r2SCAN run on MnP-type NiSi [Pnma], Ir in dilute solid solution (remark: it replaces Ni) finished: solution energy E_sol at solute saturation = 0.09 eV, relaxation volume ΔV_rel = 5.5 Å³ per solute atom
r2SCAN run on La6ZnGe2S14 [P3] finished: computed min. direct gap = 2.45 eV
r2SCAN+rVV10 with HSE06 band edges run on Ba2MgBi2 [Cmc21], interstitial bismuth (Bi_{i}) (remark: further charges may be stable) finished: ZPL energy for hole capture by the -1 charge state = 0.54 eV, Franck–Condon shift for hole capture at charge -1 = 0.29 eV, average phonon energy for hole capture in charge state -1 = 9 meV, HR factor S, lower limit (h⁺ capture, charge state -1) = 30.7, classical activation energy for non-radiative capture of a hole by the defect with charge -1 = 0.05 eV
r2SCAN run on LaCu2 [P6/mmm], (10-11) face, Cu-terminated, with La beneath finished: WF = 3.11 eV
r2SCAN+rVV10 run on Na(CH4ON2)Cl·H2O [C2], (20-1) face, H-terminated, with O, H and H beneath, from the bulk band edges finished: ionization potential (IP) = 7.25 eV
r2SCAN+rVV10 with HSE06 band edges run on ZnIn2TeSe3 [P1], nitrogen-on-tellurium substitution (N_{Te}) (remark: further charges may be stable) finished: charge-state transition level (0/1−) referenced to the VBM = 0.54 eV, charge-state transition level (0/1−) under the CBM = 1.12 eV
r2SCAN run on ordered CdSiAs1.5P0.5 [C2], (100) face, terminated by a half layer of As, with CdSi beneath finished: outward displacement of the outermost As atoms relative to the slab centre = 0.15 Å
r2SCAN with HSE06 band edges run on Y2ZnO4 [C2/m], zinc vacancy (V_{Zn}) finished: full width at half maximum of the emission band at 300 K for electron capture at charge -1 = 0.65 eV
HSE06 run on SiC, interstitial ruthenium diffusion, 3C, 2+ charge state (remark: this method missed its lab check) finished: migration energy barrier for 3D percolation = 3.53 eV
r2SCAN run on Ba2PtO3 [Immm], (101) face, Ba-terminated, with O beneath, from the bulk band edges (remark: The ionisation energy lies outside the usual range, so it may be wrong) finished: ionization potential (IP) = 1.77 eV
r2SCAN run on Y2Al3Si2 [C2/m], (001) face, Si-terminated, with Y beneath finished: WF = 3.72 eV
r2SCAN+rVV10 run on Ga2AlSb3 [I-4m2], self-localized hole (remark: no self-trapped carrier was found) finished: self-trapping energy = 0.00 eV
r2SCAN run on ordered CuIn0.5Ga0.5S2 [I-4], self-localized hole (remark: no self-trapped carrier was found) finished: self-trapping energy = 0.00 eV
r2SCAN run on YPt5Al2 [I4/mmm], (103) surface, ending in Pt over Y finished: WF = 3.57 eV
r2SCAN with HSE06 band edges run on θ-Al2O3 [C2/m], aluminum vacancy (V_{Al}), Wyckoff position 4i (0.09, 0, 0.3), at the chemical potential limit that most favours the defect finished: formation energy in the +3 charge state with the Fermi level at the valence band maximum = 4.24 eV, formation energy in the +1 charge state with the Fermi level at the valence band maximum = 5.39 eV, formation energy in the -2 charge state with the Fermi level at the valence band maximum = 8.88 eV, formation energy in the -3 charge state with the Fermi level at the valence band maximum = 11.70 eV
r2SCAN run on Cu5As2 [Ibam], (010) face, Cu-terminated, with As beneath finished: WF = 4.87 eV